zinc-blende indium monophosphide, -0.75% biaxial strain in the (111) plane
functional: PET-OMAD-S (machine-learned potential)
E_strain: 1.210 meV per atom
average in-plane stress (σ_xx + σ_yy)/2 (tensile > 0): -1.021 GPa

C3V2Zr (I4/mmm, no. 139)
functional: DFT (PBEsol)
average volume per atom: 10.2 Å3/atom

tetragonal silicon(IV) sulfide, -4.5% biaxial strain in the (001) plane
functional: DFT (PBEsol)
speed of sound (shear waves, polycrystal): 2.979 km/s
Debye temperature from elastic constants: 356.6 K

lanthanum hexaboride (Pm-3m, no. 221)
functional: MACE-MPA-0 (machine-learned potential)
formation energy per atom: -0.58 eV per atom
expt.: formation enthalpy = -400 kJ/mol (cubic hexaboride)

LiPt7 (Fm-3m, no. 225), on the lattice of Pt7Cu
functional: DFT (PBE)
theoretical E_gap: 0.00 eV

B2 rhodium aluminide (Pm-3m, no. 221), -0.5% uniaxial strain along [111]
functional: DFT (LDA)
average volume per atom: 12.8 Å3/atom

CuMo3 (Pm-3m, no. 221)
functional: DFT (PBEsol)
second-order elastic constant C44: 155.9 GPa
Poisson's ratio (Hill): 0.350

niningerite (magnesium monosulfide), +1% biaxial strain in the (001) plane
functional: PBE+D3(BJ)
electron effective mass m*: 0.34 m_e

CN2NbTi2 (I4/mmm, no. 139), on the lattice of Ti2VCN2
functional: DFT (PBEsol)
bulk resistivity × MFP, c direction: 19.87 10⁻¹⁶ Ω m²

TaVN2 (P-6m2)
functional: MACE-MPA-0 (machine-learned potential)
second-order elastic constant C44: 57.00 GPa
Poisson's ratio (Hill): 0.320
longitudinal sound velocity v_l (polycrystalline): 6.038 km/s
speed of sound (shear waves, polycrystal): 3.109 km/s
Debye temperature from elastic constants: 482.1 K

zinc germanium dinitride (R-3m, no. 166), -2.4% biaxial strain in the (0001) plane
functional: DFT (PBEsol)
electron effective mass m*: 0.36 m_e

C3Nb2Zr (P-3m1, no. 164), on the lattice of TaNb2C3
functional: DFT (PBEsol)
bulk resistivity × MFP, c direction: 10.60 10⁻¹⁶ Ω m²